First-principles data

rhombohedral AlYN2 (#166) by rev-vdW-DF2 => C13 86.62 GPa, C33 406.8 GPa, C44 99.47 GPa, Poisson's ratio (Voigt–Reuss–Hill average) 0.296, longitudinal wave velocity of the polycrystalline aggregate 7.660 km s⁻¹, transverse elastic wave velocity in the polycrystal 4.125 km s⁻¹